Simulation summary

| formula | space group | theory | E_f [eV/atom] |
|---|---|---|---|
| Ba3SrO3 | No. 160 | DFT (r2SCAN) | -2.32 |